Computed values

[r2SCAN meta-GGA] 3C-SiC in F-43m, O on C's site, charge +1, 1 unpaired electron: oxygen–silicon distance for the 4 closest silicon neighbors = 2.01 Å, O–Si bond-stretching force constant (4 nearest Si neighbours) = -2.7 eV/Å²